According to RPBE, one adsorbed B atom on an Ni(100) substrate has a d$_{min}$(adatom–Ni) at the lowest-energy adsorption site of 1.92 angstrom, a vertical adatom height in the most favourable adsorption site, referenced to the clean surface's outermost atom of 0.48 angstrom, a q$_{Bader}$ at the most stable adsorption site of -0.14 e and an unsigned Hirshfeld spin moment of the adatom in its ground-state adsorption site of 0.06 μB.